Computed values

crystal; space group; expt.; theory; K_0 [GPa]
CdZnS2; P3m1; -; Stillinger-Weber (force field); 79
hexagonal-diamond Ge; P63/mmc; Ge (diamond, Fd-3m): bulk modulus 75 GPa (single crystal, adiabatic); GFN1-xTB (tight binding); 70
AlGaIn4Sb6; P3m1; -; PBEsol; 45
lithium monoarsenide; P4/mmm; -; PET-MAD-S 1.6 (machine-learned potential); 55
FeO2Sr; P4/mmm; -; CHGNet 0.3.0 (machine-learned potential); 78
Sn5Ge5Si2; Cm; -; GFN1-xTB (tight binding); 65
Sr4AlVO8; C2/m; -; PET-MAD-S 1.6 (machine-learned potential); 130
CsORb; F-43m; -; PBEsol; 26